Computed values

rock-salt ScSb / PBEsol / N(E) within ~0.2 eV of EF: 0.181 states/eV per atom / ⟨vF⟩: 6.613 10⁵ m/s
NiAuSn8 [C222, No. 21], (010)-oriented surface, 17.1 Å thick film / PBEsol / electron work function: 4.00 eV
InGa2Al2N5 [Cm], neutral Ga vacancy (site 2 of 2), 30-atom cell / PBEsol / average outward displacement of the defect's nearest neighbors: 0.215 Å / maximum atomic displacement in the host lattice: 0.237 Å
PbNCSCl [P2_1/m, No. 11] / PET-OMat-S (machine-learned potential) (remark: doubtful: it includes the strain energy of another functional's geometry) / formation energy: -0.38 eV per atom
BeZnS2 [P3m1, No. 156], P on the S site (P_S) (next to 3 Be and 1 Zn), doped at 1 in 18, biaxially strained by -3% in the (0001) plane / WC (remark: doubtful: it includes the strain energy of another functional's geometry) / energy of substitution: 2.77 eV
In2CO [P3m1, No. 156] / PBEsol / a-axis length: 3.662 Å / lattice parameter c: 5.629 Å / ρ: 6.545 g/cm³ / mean nearest-neighbor separation: 2.184 Å / mean bond length at the In site for 4-fold coordination: 2.204 Å
ordered Ta0.5Nb0.5N [Imm2, No. 44], (100)-oriented surface, 5.9 Å thick film / PBEsol / N(E) within ~0.2 eV of EF: 0.619 states/eV per atom
ordered Na0.5Li0.5NbBr6 [Pc, No. 7], ultrathin sheet, layer number N = 1 / PET-OMat-S+D3(BJ) (machine-learned potential) / cleavage energy Ecl: 0.25 J/m²
Ge2SiC [R3m, No. 160], (11-20)-oriented surface, 7.1 Å thick film / LDA / N(E) within ~0.2 eV of EF: 0.251 states/eV per atom
KNi2Se2 [I4/mmm, No. 139], neutral vacancy on the K sublattice (V_K), supercell size: 25 atoms / r²SCAN / average outward displacement of the defect's nearest neighbors: -0.018 Å / maximum atomic displacement in the host lattice: 0.128 Å
gamma′-TaCo3, (111)-oriented surface, 4.1 Å thick film / PBEsol / mean nearest-neighbor separation: 2.430 Å / film thickness (nucleus to nucleus): 1.961 Å / separation of the closest pair of atoms: 2.430 Å
ScInSi2O7 [C2, No. 5], neutral interstitial Sc (Sc_i), 33 atoms per supercell, pure elements as reference / MACE-MPA-0 (machine-learned potential) / E_form: 0.27 eV
W2S5O [I4/mmm, No. 139] / LDA (remark: doubtful: the cell and its end members may not have kept one structure) / energy of mixing ΔE_mix (reference states: WO3 and WS3, both in space group Pm-3m): 42.17 meV per atom
CsTlClI [P4mm, No. 99], (110)-oriented surface, 13.7 Å thick film / WC (remark: doubtful: it includes the strain energy of another functional's geometry) / γ_surf: 0.09 J/m²
Sr2CuO4 [I4/mmm] / PBEsol+D3 (remark: doubtful: it includes the strain energy of another functional's geometry) / formation energy: -1.89 eV per atom
CaCdC2O6 [R-3, No. 148] / PBEsol+D3 / harmonic average of the effective mass of holes over crystal directions: 1.862 m_0